Calculated properties

TASK predicts that interstitial hydrogen close to the interface between Al2O3 and Al0.25Ga0.75N(0001) (2.4 Å into the Al0.25Ga0.75N from interface 2, the N face, (000-1), of Al0.25Ga0.75N against Al2O3, bonded to 1 N at charge +1, bonded to 2 Al + 1 Ga at charge -1) (remark: one site in one model; the same calculation in HSE06 missed its lab check) has a (+1/-1) charge transition level above the VBM of Al0.25Ga0.75N of 2.82 eV.